DFT results

[DFT (PBE)] Ni₂AlO₄ [Fd3̄m, no. 227]: bulk modulus B_0 = 198 GPa